Simulation summary

| Crystal | Case | Functional | Remark | Result |
|---|---|---|---|---|
| amorphous HfO2 with 6.7 F per nm² | etch step *HfF4 + *O + HF(g) + H2O(g) → *HfF4-F + *O-H + H2O(g) (HF splitting its H-F bond over HfF4 and O, with H2O as the proton's relay), at a site where one Hf atom starts bonded to O at 1.96, O at 2.03, O at 2.03, F at 2.16, F at 2.18, F at 2.25, F at 2.43 Å, 1.19 nm² cell | HSE06-D3(BJ)//r2SCAN+rVV10 | not checked against measurements; one patch of a glass that a learned potential made; one site of one small amorphous model; other bonds change too; the product isn't quite the equation's; the surface is metastable, as it has a lower form | net reaction energy including product desorption, relative to the separated reactants -1.37 eV; energy change from the separated reactants to the products as adsorbed, desorption not included -1.97 eV; desorption energy of the volatile product 0.60 eV |
| model SiOCH: methylated a-SiO$_2$, 2.8 Si-CH$_3$ nm⁻², 1.4 OH nm⁻² | reaction O-H* + butanal → O-(butanal·H)*, 1.45 nm² cell | rev-vdW-DF2//r2SCAN+rVV10 | not checked against measurements; one patch of a glass that a learned potential made; the slab may have a lower form | reaction energy from the separated reactants to the adsorbed products -0.73 eV |
| Al–ligand bond cleavage in Al(N(CH$_3$)$_3$)* to give Al* + N(CH$_3$)$_3$* on Rh(111) | - | optB88-vdW//rev-vdW-DF2 | this method puts whole depositions too far uphill | reaction energy at infinite separation of the adsorbed species 0.27 eV |
| Si0.5Ge0.5(100)-(2×1), with one F on each dimer atom | etch step (*Ge)(*Si)SiF2 + H(g) → (*Si)SiHF2 + *Ge• (H• breaking the Si-Ge back bond, from the Si side; once the site has reacted with 1 F2), at a site where one Si atom starts bonded to F at 1.59, F at 1.59, Si at 2.34, Ge at 2.38 Å, 1.22 nm² cell | rev-vdW-DF2//r2SCAN+rVV10 | not checked against measurements; its electronic state is in doubt; one random arrangement of the alloy | reaction energy from the separated reactants to the product -1.57 eV |
| Al(C$_2$H$_5$)I$_2$(ads) → AlI$_2$(ads) + C$_2$H$_5$(ads) on γ-TiAl(110) with Al termination | - | rev-vdW-DF2 | this method puts whole depositions too far uphill | reaction energy at infinite separation of the adsorbed species 0.15 eV |
| the reaction SiF* → F* + Si* on Ir(111) | - | optB88-vdW//rev-vdW-DF2 | not checked against measurements | reaction energy at infinite separation of the adsorbed species 1.94 eV |
| splitting of surface-bound CH$_3$N into surface-bound CH$_2$N and one hydrogen adatom on the (001) face of beta-Mo$_2$N terminated by molybdenum and nitrogen | - | rev-vdW-DF2 | not checked against measurements | reaction energy at infinite separation of the adsorbed species -0.19 eV |
| Ti(NH$_2$)Br$_4$(ads) → TiBr$_4$(ads) + NH$_2$(ads) on mixed-terminated (N/Ti) TiN(100) | - | rev-vdW-DF2 | this method puts whole depositions too far uphill | reaction energy at infinite separation of the adsorbed species -0.03 eV |
| CH$_3$CHCH$_2$(ads) → CH$_3$CHCH(ads) + H(ads) on the Mo(111) surface | - | rev-vdW-DF2 | not checked against measurements | reaction energy at infinite separation of the adsorbed species -0.12 eV |
| reaction Ru(CH2C(CH)CH2)(CO)3* → Ru(CO)3* + CH2C(CH)CH2* on Ru/Si-terminated CsCl-type RuSi(110) | - | r2SCAN+rVV10//rev-vdW-DF2 | this method puts whole depositions too far uphill | reaction energy at infinite separation of the adsorbed species -0.08 eV |
| porous low-k organosilicate glass (SiCOH) with two methyl groups per three Si atoms (simulated as Si$_{27}$C$_{18}$O$_{45}$H$_{54}$) | reaction Si-CH3 + HF → Si-F + CH4 of one molecule with one Si-CH3 bond, at one 1.84 Å bond picked for a low transition state, with the attacked Si bonded to O at 1.62, O at 1.62, O at 1.63 and C at 1.84 Å, and the leaving C to H at 1.09, H at 1.10, H at 1.10 and Si at 1.84 Å at angles of 110°, 111° and 111° to the bond | PBE0-D3(BJ) on r2SCAN+rVV10 geometries | the same calculation in r2SCAN+rVV10 missed its lab check on reaction energies; the glass is a bond-switching model | energy change on reaction (starting from the free gas and the empty glass, by-product lost to the gas phase, negative if energetically favoured) -1.41 eV |
| wz-CoO(0001) with 5.7 bridging OH nm⁻², as a model of the native oxide on cobalt | reaction MoCl5 → MoCl4* + Cl*, 1.40 nm² cell | r2SCAN+rVV10 | not checked against measurements; its electronic state is in doubt; other bonds change too | reaction energy from the separated reactants to the adsorbed products, with the surface annealed -4.38 eV |
| the reaction Si2Cl6* → 2 SiCl3* on Si-terminated NbSi2(10-12) | - | RPBE//rev-vdW-DF2 | not checked against measurements | reaction energy at infinite separation of the adsorbed species -0.58 eV |
| the reaction CH3C(C)CH2* → CH3C(C)CH* + H* on Ru(0001) | - | RPBE//rev-vdW-DF2 | not checked against measurements | reaction energy at infinite separation of the adsorbed species -0.22 eV |
| bare amorphous Al$_2$O$_3$ surface | reaction [C4H12NSi]* + MoCl5 → Cl* + [C4H12NSi]MoCl4* at a full inhibitor layer of (dimethylamino)trimethylsilane (bound by SiMe3(NMe2) → SiC4H12N* + CH3*; 0.9 per nm²), 1.11 nm² cell | rev-vdW-DF2//r2SCAN+rVV10 | not checked against measurements; in the adsorbed product the ligand only bridges to the surface; one patch of a glass that a learned potential made | reaction energy from the separated reactants to the adsorbed products -0.20 eV |
| Cl scission step SiCl$_2$OC(CH$_3$)(CHC(CH$_3$)(O))* → SiClOC(CH$_3$)(CHC(CH$_3$)(O))* + Cl* on the Si termination of NiSi$_2$(111) | - | r2SCAN+rVV10//rev-vdW-DF2 | not checked against measurements | reaction energy at infinite separation of the adsorbed species -0.07 eV |